Simulation summary

Calculations on a sheet of CrPS3Te (space group C2/m, #12) (1-layer) with rVV10 yield a cleaving energy of 0.34 J/m2. With r2SCAN meta-GGA, we obtain for Ge incorporated on the Ga sublattice (site 3 of 3) in Mg2AgGa8 (space group Cmmm, #65) (1 in every 24 substituted) an electronic density of states near the Fermi level (within about 0.4 eV) of 0.329 states/eV per atom. With r2SCAN meta-GGA, we obtain for CdSnAsSb (space group R3m, #160) an electronic density of states near the Fermi level (within about 0.4 eV) of 0.077 states/eV per atom. With TPSS, we obtain for a neutral N vacancy (next to 5 Mo and 1 V) in Ti2VMo5N4 (space group Pmm2) (24-atom cell) an electronic density of states near the Fermi level (within about 0.4 eV) of 0.582 states/eV per atom. With r2SCAN meta-GGA, we obtain for a neutral Zn vacancy (site 1 of 2) in Cd3Hg3Zn2Se8 (space group Cmm2, #35) (32-site supercell, all Δμ = 0 relative to the elemental phases) an energy of formation of 3.36 eV. With HSE06 hybrid DFT, we obtain for the (11-20) surface of Zr4Sn2CN (space group P-3m1) (6.6 Å film) (remark: doubtful: it includes the strain energy of another functional's geometry) an E_surf of 1.84 J/m2. Calculations on Sn incorporated on the Sb sublattice in Sr2Rh5Sb4 (space group Fmmm, #69) (1 in every 12 substituted) with r²SCAN+SOC (remark: doubtful: it includes the strain energy of another functional's geometry) yield a substitution energy of 0.01 eV. Calculations on a (100)-oriented Ta6Nb5 surface (space group C2/m, #12) (5.9 Å slab) with r2SCAN meta-GGA yield an electronic density of states near the Fermi level (within about 0.2 eV) of 1.198 states/eV per atom.